Calculated properties

## HfSi5C6 in P3m1
GFN1-xTB (tight binding) results
computed minimum direct energy gap: 1.351 eV

## monoclinic BaCaMg4P4 in P2/m, +1% (100) biaxial strain
HSE06@PBE results
computed minimum direct energy gap: 2.009 eV